Computed values

crystal & space group & method & result \\
\hline
BaAs & Immm & r²SCAN+rVV10 & mean Bader basin volume V$_{Bader}$ of Ba 31.6 Å3; mean Bader basin volume V$_{Bader}$ of As 43.3 Å3 \\
CsCrP2Se6S & C2 & r²SCAN+rVV10 & cesium electric field gradient (V$_{zz}$) 6.98 ×10²¹ V/m²; η$_Q$(Cs) 0.57; modulus of the cesium nuclear quadrupole coupling e²Qq/h 0.579 MHz; highest NQR transition frequency for Cs 0.120 MHz; chromium electric field gradient (V$_{zz}$) -0.52 ×10²¹ V/m²; η$_Q$(Cr) 0.05 \\
CsAcGeO4 & P21/m & DFT-HSE06 & calculated electronic band gap 5.27 eV \\
Nd$_2$Br$_3$ & C2/m & r²SCAN+rVV10 & effective hole mass parallel to b 2.2 mₑ; effective mass of holes at an angle of 4° to [10$\bar{1}$] 2.8 mₑ; m$_h$ at 20° to the (001) plane normal 6.9 mₑ \\
Tb$_2$Al$_3$Si$_2$ & C2/m & DFT-r2SCAN & number of electrons in occupied 5d states per Tb atom 2.5; occupied Tb 5d band center relative to the Fermi level -2.45 eV; number of electrons in occupied 3p states per Al atom 2.0; occupied Al 3p band center relative to the Fermi level -3.60 eV; number of electrons in occupied 3p states per Si atom 2.9; occupied Si 3p band center relative to the Fermi level -3.51 eV \\
Sr$_3$Ag$_2$O$_5$ & Immm & DFT-r2SCAN & spectral position of the reflectivity minimum 460 nm; R at the reflectance dip 12 % \\
RuPt4 & I4/m & DFT-r2SCAN & calculated band gap in the presence of spin-orbit coupling 0.00 eV \\
YHfPt$_2$ & P2$_1$/m & DFT-r2SCAN & hyperbolic spectral bandwidth Δ(ħω) 0.00 eV; average interband dielectric loss factor ε″ over the 800–2500 nm band 36 \\